{"formula": "rutile GeO2", "sg": "P42/mnm", "case": "P on O's site, with the pure elements as reservoirs", "xc": "HSE06 hybrid DFT", "remark": "an unsure finite-size correction; not checked against measurements", "formation energy in the +7 charge state with the Fermi level at the valence band maximum [eV]": -6.21}
{"formula": "cubic In2O3 (space group Ia-3) in which La replaces 1.56% of the In atoms (4.8×10²⁰ cm⁻³)", "case": "periodic array of neutral dopants, site beside 6 O, at the undoped r2SCAN lattice, site symmetry 2, no spin-orbit coupling", "xc": "TASK on r2SCAN geometries", "remark": "not checked against measurements; another form is close in energy, and other methods may prefer it", "Ω_cell × rms electron–dopant matrix element Mkk′ for k and k′ 0.54 Å⁻¹ apart at 0.99 eV from the band edge [eV Å³]": 58}